DFT results

With r2SCAN ΔSCF on r2SCAN+rVV10 geometries, we obtain for a Sb atom (in C4H10O2Sb; bonded to 2 O, and to Si of the surface) of the adsorbed product of the step Si-H* + Sb(OEt)3 → Si-Sb(OEt)2* + EtOH on Si(100)-(2×1), with one H on each dimer atom (coverage 0.85 per nm²) (remark: its lab check passed, but had no case like this; its calibration, in a metal, may not carry over; the product may have lower forms; less sure, as electrons probably drifted into a level that the hole pulls down) a Sb 3d5/2 binding energy (referenced to the vacuum level of the adsorbate-free surface, calibrated to one measured line) of 533.89 eV.